{"formula": "wet-chemical scission of the hafnium silicate model compound SiF3–OHf(OH)3 at its Si–O linkage by F⁻ in aqueous medium", "case": "with 3 extra explicit water molecules and 1 M etchant, via an associative route other than the lowest route identified", "xc": "ωB97M-V/C-PCM//B3LYP-D4", "remark": "this method missed its lab check; the metal has fewer neighbors than in many solids, so may react far more easily than its film; the metal may hold too few waters; forms with a further bridge, which can be much lower, were left out", "overall free-energy barrier ΔG‡ (25 °C, largest climb from the reactants or any earlier minimum) [kJ/mol]": 44.2}
{"formula": "aqueous Si–Si hydrolysis of the silicon model cluster Si(SiH3)(OH)2–SiH3", "case": "+6 explicit H2O, pure H2O, associative, not the lowest path found", "xc": "PBE0-D3(BJ)/SMD//B3LYP-D4", "remark": "this method missed its lab check", "overall free-energy barrier ΔG‡ (25 °C, largest climb from the reactants or any earlier minimum) [kJ/mol]": 78.8}
{"formula": "reaction in which H2SO5 in water oxidizes the silicon–germanium bond of the SiGe model cluster SiH(OH)2-GeH3", "case": "stepwise oxidation by 1 molar preassociated etchant with 3 added explicit waters", "xc": "PBE0-D3(BJ)/SMD//B3LYP-D4", "remark": "this method missed its lab check; ωB97M-V's barriers for Ge and SiGe are far above those from measured etch rates", "overall free-energy barrier ΔG‡ (25 °C, largest climb from the reactants or any earlier minimum) [kJ/mol]": 61.6, "log10(k_Eyring/s⁻¹) per bond at 25 °C with 1 mol/L pre-associated etchant": 2.0}
{"formula": "aqueous-phase attack of the H2PO4⁻ ion that cleaves the Si–N bond of Si(NH2)(OH)2-NH2 (a cluster representing silicon nitride)", "case": "microsolvated by 3 extra waters, 1 mol/L etchant, associative route", "xc": "LC-ωPBE-D3(BJ)/SMD//B3LYP-D4", "remark": "this method missed its lab check; ωB97M-V's Si-N barriers are far below those from measured etch rates", "overall free-energy barrier ΔG‡ (25 °C, largest climb from the reactants or any earlier minimum) [kJ/mol]": 25.1, "log10 of the per-bond transition state theory rate in s⁻¹ at 25 °C in 1 M etchant": 8.4}